Simulation summary

Calculations on a Ti atom occupying a Ge lattice site in quartz-type germanium(IV) oxide (charge +1, spin 1/2, about C1 symmetry, nucleus: Ge with 4 O at 1.73 to 1.75 Å, 3.64 Å from the atom with the most spin) with r2SCAN on HSE06 geometries (remark: a lower, rearranged state exists) yield a germanium-73 quadrupole coupling constant (QCC) of -15.9 MHz and a ∫(ρ↑ − ρ↓) dV over the atom's Voronoi cell of -0.001 electrons.